Computed values

orthorhombic Ti2NbB4 [Immm, #71], neutral B-site vacancy (3-fold site), 35-atom supercell, referenced to the pure elements / N12 (remark: doubtful: it includes the strain energy of another functional's geometry) / energy of formation 3.2 eV
monoclinic LaRhSb2 [C2/m, #12], neutral Sb interstitial, 32-atom supercell, referenced to the pure elements / PET-OMat-S (machine-learned potential) / energy of formation 2.0 eV
monoclinic Au7AgSn2Sb2 [C2/m, #12], neutral Sb-site vacancy, 24-atom supercell, referenced to the pure elements / BEEF-vdW (remark: doubtful: it includes the strain energy of another functional's geometry) / energy of formation 0.0 eV
B4PAs2Sb [Cm], neutral B vacancy (next to 1 As, 2 P and 1 Sb), 48-atom cell, from the pure elements / OFR2 (remark: doubtful: it includes the strain energy of another functional's geometry) / energy of formation 2.2 eV
Ca2LaAlN [P4/mmm], neutral La-on-Ca antisite, 30-atom cell, from the pure elements / HSE06 hybrid DFT (remark: doubtful: it includes the strain energy of another functional's geometry) / energy of formation -0.9 eV
TiNbPdZn [P4mm], neutral O interstitial, 32-atom cell, from the pure elements / HSE06 hybrid DFT (remark: doubtful: it includes the strain energy of another functional's geometry) / energy of formation -4.4 eV
monoclinic TiVSn2S8 [C2/m, #12], neutral vanadium interstitial, 24-atom supercell, referenced to the pure elements / SevenNet-0 (machine-learned potential) / energy of formation -0.9 eV
trigonal GeSiC [P-3m1, #164], neutral C-site vacancy, 24-atom supercell, referenced to the pure elements / r2SCAN meta-GGA / energy of formation 1.2 eV
rhombohedral ordered GaP0.125As0.5Sb0.375 [R3m, #160], neutral Ga-site vacancy (site 7 of 8), 48-atom supercell, referenced to the pure elements / r2SCAN+D3(BJ) (remark: doubtful: it includes the strain energy of another functional's geometry) / energy of formation 3.8 eV
monoclinic ordered In0.2Ga0.2Al0.6P [Cm, #8], neutral In interstitial, 30-atom supercell, referenced to the pure elements / r2SCAN+rVV10 (remark: doubtful: it includes the strain energy of another functional's geometry) / energy of formation 4.7 eV
In3Ga5N8 [Pm], neutral Ga vacancy (site 4 of 5), 32-atom cell, from the pure elements / DFT (PBEsol) / energy of formation 7.5 eV
pyrite-type palladium pernitride, neutral N interstitial, Pd-rich case, periodic cell with 48 atoms / rev-vdW-DF2 (remark: doubtful: it includes the strain energy of another functional's geometry) / energy of formation 2.7 eV
trigonal Ta2WSe4Te2 [P3m1, #156], neutral Te-site vacancy (site 2 of 2), 36-atom supercell, referenced to the pure elements / rVV10 (remark: doubtful: the cell isn't fully relaxed) / energy of formation 2.0 eV
rhombohedral K2SrCr2O8 [R-3m, #166], neutral O-site vacancy (2-fold site), 52-atom supercell, referenced to the pure elements / GAM (remark: doubtful: it includes the strain energy of another functional's geometry) / energy of formation 3.2 eV
trigonal ordered W0.5Mo0.5Al5 [P312, #149], neutral W antisite on the Al site (site 2 of 5), 36-atom supercell, referenced to the pure elements / MACE-MPA-0 (machine-learned potential) / energy of formation 0.3 eV
orthorhombic Y4Zn3Al [Pmmm, #47], neutral Y-site vacancy (next to 2 Al and 6 Zn), 32-atom supercell, referenced to the pure elements / DFT-LDA (remark: doubtful: it includes the strain energy of another functional's geometry) / energy of formation 2.2 eV